## monoclinic Al<sub>2</sub>Ga<sub>3</sub>P<sub>2</sub>Sb<sub>3</sub> (space group Cm, monoclinic), (010) surface plane, 8.3 Å film
PBEsol+D3(BJ) results
ionisation energy: 4.85 eV

## monoclinic ZrAg<sub>2</sub>Sr<sub>2</sub>S<sub>5</sub> (space group C2/m, monoclinic), (010) surface plane, 5.8 Å film
PBEsol results
ionisation energy: 4.69 eV

## rhombohedral Rb<sub>4</sub>SSe (space group R-3m, rhombohedral), (11-20) surface plane, 5.5 Å film
PBEsol+D3(BJ) results
ionisation energy: 3.13 eV

## orthorhombic ZnMgTe<sub>2</sub> (space group Pna2<sub>1</sub>, orthorhombic), (010) surface plane, 8.9 Å film
r²SCAN results
ionisation energy: 5.89 eV

## monoclinic In<sub>4</sub>PAs<sub>3</sub> (space group Cm, monoclinic), (010) surface plane, 4.3 Å film
PBEsol results
ionisation energy: 5.18 eV

## orthorhombic AlIn<sub>2</sub>As<sub>3</sub> (space group Cmc2<sub>1</sub>, orthorhombic), (110) surface plane, 12.4 Å film
r²SCAN results
ionisation energy: 5.39 eV

## monoclinic tellurium disulfide (TeS<sub>2</sub>) (space group C2, monoclinic), 2D slab, 4 layers
r2SCAN+D4 results
ionisation energy: 5.69 eV

## monoclinic Cd<sub>2</sub>MgSTe<sub>2</sub> (space group Cm, monoclinic), (010) surface plane, 11.0 Å film
HSE06 results
ionisation energy: 6.19 eV

## trigonal Pb<sub>2</sub>K<sub>2</sub>AsSb (space group P3m1, trigonal), (11-20) surface plane, 8.8 Å film
rSCAN results
ionisation energy: 2.88 eV

## trigonal SnHf<sub>2</sub>Se<sub>6</sub> (space group P-31m, trigonal), 2D slab, 2 layers
TASK results
ionisation energy: 6.23 eV

## tetragonal Al<sub>3</sub>PAs<sub>2</sub> (space group I-4m2, tetragonal), (100) surface plane, 4.0 Å film
r²SCAN results
ionisation energy: 5.95 eV

## ZrPtSSe3 (space group Pm), sheet, 3 layers
r2SCAN+D3(BJ)-ATM results
remark: doubtful
ionisation energy: 5.35 eV

## AgCuF3 (space group Pnma), (001) surface, 8.3 Å film
r²SCAN results
remark: doubtful
ionisation energy: 6.52 eV

## lanthanum dititanate (La<sub>2</sub>Ti<sub>2</sub>O<sub>7</sub>), slab model of the (110) surface, about 12 Å thick (on the ordered crystal's own axes), with Se for the outermost O
LDA+SOC results
ionisation energy: 6.34 eV

## Pb<sub>4</sub>S<sub>2</sub>TeSe, 2D slab
LDA results
remark: doubtful
ionisation energy: 4.62 eV

## hexagonal cadmium oxide (CdO) (space group P6<sub>3</sub>/mmc, hexagonal), (0001) surface plane, 11.8 Å film
HSE12 results
remark: doubtful: this k-mesh is coarse for a metal
ionisation energy: 6.12 eV

## Li<sub>2</sub>TeI<sub>6</sub>, Se substitutional on Te (Se<sub>Te</sub>) in a sheet, 1 in 7
r²SCAN results
ionisation energy: 6.60 eV

## Pt<sub>2</sub>SSe<sub>3</sub>, neutral Pt antisite on the Se site (Pt<sub>Se</sub>) (site 1 of 2) in a sheet, 24-atom cell
HSE06 results
remark: doubtful
ionisation energy: 6.26 eV

## ScSe2 (space group P-1), sheet, 2 layers
rVV10 results
ionisation energy: 6.16 eV

## rhombohedral strontium nitride hydride (Sr<sub>2</sub>NH) (space group R-3m, rhombohedral), (10-10) surface plane, 5.4 Å film
PBEsol results
ionisation energy: 2.21 eV

## orthorhombic CdCa<sub>2</sub>As<sub>2</sub> (space group Cmc2<sub>1</sub>, orthorhombic), (100) surface plane, 8.6 Å film
PBEsol results
ionisation energy: 4.09 eV

## monoclinic Mg<sub>3</sub>SeTe<sub>2</sub> (space group Cc, monoclinic), (010) surface plane, 13.3 Å film
r²SCAN results
ionisation energy: 6.04 eV

## KICl2 (space group C2/c), (001) surface, 13.0 Å film
r2SCAN+D3(BJ)-ATM+SOC results
ionisation energy: 6.53 eV

## tetragonal SnZn<sub>2</sub>SiAs<sub>4</sub> (space group I-42m, tetragonal), (100) surface plane, 14.2 Å film
optB88-vdW results
ionisation energy: 5.12 eV

## rhombohedral Zn<sub>2</sub>HgMgS<sub>4</sub> (space group R3m, rhombohedral), (11-20) surface plane, 3.9 Å film
r²SCAN results
ionisation energy: 6.40 eV

## CsPbTlBr6 (space group P312), (11-20) surface, 7.5 Å film
r²SCAN results
ionisation energy: 6.95 eV

## tetragonal magnesium germanium nitride (MgGeN<sub>2</sub>) (space group I-42d, tetragonal), (110) surface plane, 6.6 Å film
revTPSS results
ionisation energy: 5.26 eV

## cubic RhTiAs (space group F-43m, cubic), (110) surface plane, 4.1 Å film
PBEsol results
ionisation energy: 4.19 eV

## monoclinic Pb<sub>2</sub>SrCs<sub>2</sub>Se<sub>4</sub> (space group C2/m, monoclinic), (100) surface plane, 8.3 Å film
HSE03 results
ionisation energy: 4.68 eV

## C<sub>3</sub>NH<sub>5</sub>Br, I substitutional on Br (I<sub>Br</sub>) in a sheet, 16.7% I
sX-LDA results
remark: doubtful: the cell isn't fully relaxed
ionisation energy: 7.16 eV

## H<sub>3</sub>OBr, 2D slab
MS-B86bl results
remark: doubtful
ionisation energy: 7.69 eV

## orthorhombic Ba<sub>2</sub>HgSbBi (space group Cmc2<sub>1</sub>, orthorhombic), (100) surface plane, 7.4 Å film
r²SCAN results
ionisation energy: 3.71 eV